Simulation summary

Within PBEsol+DMFT, Co3As (space group #223) is found to have a maximum dynamically screened moment of a d shell in the paramagnetic state of 0.744 μB, a maximum equal-time d-shell moment of 1.550 μB and a quasi-particle mass in units of the bare band mass of 2.249. Co2FeAl (space group Fm-3m) was studied in PBEsol+DMFT, where its maximum dynamically screened moment of a d shell in the paramagnetic state equals 2.557 μB and its maximum equal-time d-shell moment equals 2.770 μB. Pd4Ag2Au (space group Immm) was studied in PBEsol+DMFT, where its maximum dynamically screened moment of a d shell in the paramagnetic state equals 0.053 μB, its maximum equal-time d-shell moment equals 0.632 μB and its quasi-particle mass in units of the bare band mass equals 1.087. Al2Nb2C3 (space group #12) was studied in PBEsol+DMFT, where its maximum dynamically screened moment of a d shell in the paramagnetic state equals 0.057 μB, its maximum equal-time d-shell moment equals 1.677 μB and its quasi-particle mass in units of the bare band mass equals 1.062. NaLiVF6 (space group P312) was studied in PBEsol+DMFT, where its maximum dynamically screened moment of a d shell in the paramagnetic state equals 0.987 μB and its maximum equal-time d-shell moment equals 1.386 μB. cubic perovskite SrNbO3 (space group Pm-3m) (at 10 GPa) was studied in PBEsol+DMFT, where its maximum dynamically screened moment of a d shell in the paramagnetic state equals 0.147 μB, its maximum equal-time d-shell moment equals 1.489 μB and its quasi-particle mass in units of the bare band mass equals 1.185. PtNi (space group Pmmn) (+2% uniaxial strain along [001], other dimensions held) was studied in PBEsol+DMFT, where its maximum dynamically screened moment of a d shell in the paramagnetic state equals 0.367 μB, its maximum equal-time d-shell moment equals 1.063 μB and its quasi-particle mass in units of the bare band mass equals 1.768. Within PBEsol+DMFT, HfVSb (space group #139) is found to have a maximum dynamically screened moment of a d shell in the paramagnetic state of 0.239 μB, a maximum equal-time d-shell moment of 1.847 μB and a quasi-particle mass in units of the bare band mass of 1.228.